r²SCAN on HSE06 geometries run on diamond cubic Si (space group Fd-3m), Ni on Si's site, charge +1, spin 1/2, about C3v symmetry, nucleus: Si with 1 Ni at 2.28 Å and 3 Si at 2.36 Å, 2.28 Å from the atom with the most spin (remark: sensitive to the k-mesh) finished: net spin on the atom (in its Voronoi cell) = 0.200 electrons